With LDA, we obtain for MoWS₃Se (P3m1, #156) (-1.2% (0001) biaxial strain) a harmonic average of the effective mass of holes over crystal directions of 0.794 m_e. Calculations on NbTi₄N₅ (Immm, #71) with SevenNet-0 (machine-learned potential) yield an E_form of -1.62 eV per atom. With SevenNet-l3i5 (machine-learned potential), we obtain for Ga₃In₂As₅ (C2, #5) a ΘD (elastic) of 254.4 K. Calculations on Rb5Cl3Br2 (Immm) with PET-OMat-S (machine-learned potential) yield an E_form of -2.00 eV per atom. With HSE06@PBE, we obtain for GeSiO₄ (Cmmm, #65) (-1% axial strain in the [001] direction) a calculated lowest direct band-gap energy E_dir of 5.010 eV. With MACE-MPA-0 (machine-learned potential), we obtain for ZrSi3C4 (P3m1) a lowest Γ-point phonon frequency excluding acoustic modes (imaginary reported as negative) of 10.16 cm-1. Calculations on SnGeO₄ (Pnc2, #30) (-3% (001) biaxial strain) with PET-MAD-S 1.6+D3(BJ) (machine-learned potential) yield a cell volume per atom of 10.1 Å³ per atom. Calculations on Ga₂InScO₆ (R3, #146) with PBEsol yield a conduction-band effective mass of 0.29 m_e.